Task: estimate the rMS-RPBEl result for SrPt₂SnAs(010) (P2₁/m) (slab thickness = 8.9 Å).
Answer: work function φ 3.83 eV

Q: What does DFT (LDA) give for CrPt (P4/mmm) (remark: doubtful)?
A: The mean atomic volume is 12.9 Å³/atom.

Q: What does SCAN+rVV10 give for OsTlO₃(10-11) (R-3) (slab thickness = 9.0 Å)?
A: The valence band maximum below the vacuum level is 3.96 eV.

Q: What does revTPSS give for Ti substituting for Se in TeSeO4 (Cc) (1 in 4) (remark: doubtful: it includes the strain energy of another functional's geometry)?
A: The substitution energy is -6.51 eV.

Q: What does r²SCAN+SOC give for Mg-site Cd in Mg₂Pt₉Sb (P4/mmm) (site fraction 1/8)?
A: The density of electronic states g(E) within roughly 0.4 eV on either side of the Fermi level is 0.597 states/eV per atom.

Task: estimate the DFT-HSE06 result for Au₆In₂Sn(100) (C2/m) (slab thickness = 6.5 Å).
Answer: theoretical bandgap 0.00 eV

Q: What does DFT-PBEsol give for U₂Ru₂Sn(100) (P4/mbm) (slab thickness = 7.5 Å)?
A: The work function φ is 3.33 eV.

Q: What does DFT-r2SCAN give for neutral Ag on the Mo site in a sheet of Ag₂MoBr₆ (supercell size: 36 atoms)?
A: The out-of-plane distance between the outermost atoms is 3.408 Å, the average outward relaxation of the first-neighbor shell around the defect is 0.200 Å and the maximum atomic displacement in the host lattice is 0.444 Å.

Q: What does SCAN+rVV10 give for Mg-site Cd in calcium titanate-type MgAl₂O₄ (site fraction 1/6) (remark: doubtful: it includes the strain energy of another functional's geometry)?
A: The substitution energy is 4.49 eV.

Q: What does DFT-r2SCAN give for TaVSi (P4/nmm)?
A: The mean atomic volume is 14.5 Å³/atom.

Task: estimate the WC result for Au-site Zn (site 2 of 5) in PtAu₁₅ (P-6m2) (6.67% Zn-doped).
Answer: density of electronic states g(E) within roughly 0.4 eV on either side of the Fermi level 0.323 states/eV per atom

Q: What does DFT-HSE06 give for a thin film exposing the (100) face of Ba₂SrS₃ (thickness ≈ 11 Å, indexed as {110} in the underlying cubic cell, Ra substituted for the outermost Ba)?
A: The theoretical direct band gap is 2.628 eV.

Task: estimate the PET-OMAD-S (machine-learned potential) result for GaSiGe₂C₃N (Pm).
Answer: formation enthalpy 0.00 eV/atom

Q: What does DFT-PBEsol give for Ba₃Zn₂SnPb₃ (Cm)?
A: The mean interatomic distance between tin and its 3 nearest neighbouring atoms is 2.935 Å and the mean interatomic distance between lead and its 3 nearest neighbouring atoms is 2.934 Å.

Task: estimate the DFT-HSE06 result for ordered Cd₀.₇₅Zn₀.₂₅S₀.₂₅Se₀.₇₅ (P3m1).
Answer: theoretical widest band gap in the vicinity of the Fermi level 1.589 eV and theoretical gap between the highest occupied and lowest unoccupied levels 1.589 eV

Q: What does HSE12s give for Sc₂Pd₂Sn (R-3m)?
A: The density of electronic states g(E) within roughly 0.4 eV on either side of the Fermi level is 0.214 states/eV per atom.